Computed values

Cu2SiSe3 [#2]
functional: r²SCAN
density: 4.85 g/cm³
energy above competing phases: 103 meV/atom
cohesive energy: 3.61 eV/atom
lab value: Cu2SiSe3 (β, monoclinic, Cc): density = 5.15 g/cm³